Simulation summary

At the r2SCAN+rVV10 with HSE06 band edges level, the ZnSnP2(101)/CdSiAs2(101) interface, fit 2 (remark: not checked against measurements) shows a hole barrier from ZnSnP2 into CdSiAs2 of -0.19 eV and an electron barrier from CdSiAs2 into ZnSnP2 of 0.07 eV. According to r2SCAN+rVV10 with HSE06 band edges, the GaSb(100)/AlSb(100) interface, fit 2 has a hole barrier from GaSb into AlSb of 0.52 eV. When the interface of GaSb with AlSb is measured, the valence band offset is 0.4 eV (in size). At the r2SCAN+rVV10 with HSE06 band edges level, the TaON(11-1)/RbCl(100) interface shows a hole barrier from TaON into RbCl of 1.18 eV and an electron barrier from RbCl into TaON of -2.03 eV. At the r2SCAN+rVV10 with HSE06 band edges level, the MgGeAs2(001)/Ba2In2O5(100) interface shows a hole barrier from MgGeAs2 into Ba2In2O5 of 1.43 eV and an electron barrier from Ba2In2O5 into MgGeAs2 of 0.76 eV. According to r2SCAN+rVV10 with HSE06 band edges, Pm-3m SrTiO3(100) on Fm-3m PbSe(100) has a hole barrier from SrTiO3 into PbSe of -2.67 eV. At the hybrid DFT (HSE06) level, the BeTe(110)/Si(110) interface shows a hole barrier from BeTe into Si of -0.29 eV. According to r2SCAN+rVV10 with HSE06 band edges, the WSe2(0001)/Ba3P14(011) interface has a hole barrier from WSe2 into Ba3P14 of 0.57 eV and an electron barrier from Ba3P14 into WSe2 of -0.45 eV. According to r2SCAN+rVV10 with HSE06 band edges, the CaPtO3(011)/AgGaSe2(101) interface has a hole barrier from CaPtO3 into AgGaSe2 of -1.41 eV and an electron barrier from AgGaSe2 into CaPtO3 of 0.31 eV. According to r2SCAN+rVV10 with HSE06 band edges, the BeTe(110)/AlInP2(112) [zincblende (110)] interface (remark: not checked against measurements) has a hole barrier from BeTe into AlInP2 of 0.42 eV and an electron barrier from AlInP2 into BeTe of 0.61 eV. At the r2SCAN+rVV10 with HSE06 band edges level, the ZnO(10-10)/RbNdO2(0001) interface (remark: 4f levels left out) shows a hole barrier from ZnO into RbNdO2 of -1.74 eV and an electron barrier from RbNdO2 into ZnO of -4.01 eV. According to r2SCAN+rVV10 with HSE06 band edges, the rhombohedral InSe(0001)/ScAlN2(010) [wurtzite (10-10)] interface has a hole barrier from InSe into ScAlN2 of -0.48 eV and an electron barrier from ScAlN2 into InSe of -3.57 eV. According to r2SCAN+rVV10 with HSE06 band edges, P21/c La2Si2O7(011) on F-43m GaP(110) has a hole barrier from La2Si2O7 into GaP of -2.43 eV and an electron barrier from GaP into La2Si2O7 of 2.31 eV. At the r2SCAN+rVV10 with HSE06 band edges level, the SnWO4(010)/GaP(110) interface shows a hole barrier from SnWO4 into GaP of -0.36 eV and an electron barrier from GaP into SnWO4 of -0.80 eV. According to r2SCAN+rVV10 with HSE06 band edges, F-43m NbRuSb(110) on Pn-3m Cu2O(110) has a hole barrier from NbRuSb into Cu2O of 1.10 eV and an electron barrier from Cu2O into NbRuSb of 0.14 eV. According to r2SCAN+rVV10 with dielectric-dependent hybrid r2SCAN band edges, the CuInSe2(110)/AlGaAs2(112) [zincblende (110)] interface, fit 2 (remark: not checked against measurements) has a hole barrier from CuInSe2 into AlGaAs2 of 0.05 eV and an electron barrier from AlGaAs2 into CuInSe2 of -1.03 eV. At the r2SCAN+rVV10 with HSE06 band edges level, Amm2 La4O4Se3(110) on Ia-3 AgSbF6(110) shows a hole barrier from La4O4Se3 into AgSbF6 of 3.10 eV and an electron barrier from AgSbF6 into La4O4Se3 of 2.00 eV.